Calculated properties

Within PBE+D3(BJ), an isolated sheet of ordered MoSe1.5Te0.5 (space group Cm, No. 8) (1 layer) (remark: doubtful) is found to have an ionization energy of 4.92 eV.

Hf substituting for Ti (next to 6 Si, 2 Ti and 4 W) in Ti2WMoSi4 (space group Pmm2) (1 in 8) was studied in PBEsol, where its lattice parameter a equals 3.053 angstrom, its unit cell dimension b equals 8.040 angstrom, its cell parameter along the c axis equals 4.729 angstrom, its avg. dopant–NN distance (12 neighbors) equals 2.806 angstrom and its per-atom volume change ΔV/V0 equals 1.319 %.

Within RPBE, the (001) surface of Sc2AlN3 (space group I4/mmm) (19.6 Å film) is found to have an ionization energy of 2.70 eV.

Within r2SCAN+rVV10, a (11-20) slab of ordered Mg0.5Cd0.5S (space group P3m1, No. 156) (12.2 Å film) is found to have a CBM depth below vacuum of 3.74 eV.